Calculated properties

| compound | case | method | binding energy of the Cu 2p3/2 photoemission line (zero at the Fermi level, calibrated using one measured line) [eV] | ΔE_B(Cu 2p3/2) relative to the substrate line [eV] | initial-state term of ΔE_B(Cu 2p3/2) relative to the substrate line [eV] | Cu 2p3/2 core-level shift from the substrate line (final-state part only) [eV] |
|---|---|---|---|---|---|---|
| uncovered (111) face of copper | surface Cu atom (bonded to 9 Cu, and to O of the adsorbate; 0.1 Å above the adsorbate-free surface's top heavy atom) beside intact adsorbed iPrOH, 1.14 nm⁻² coverage | r²SCAN ΔSCF on r²SCAN+rVV10 geometries | 932.42 | -0.38 | -0.38 | 0.00 |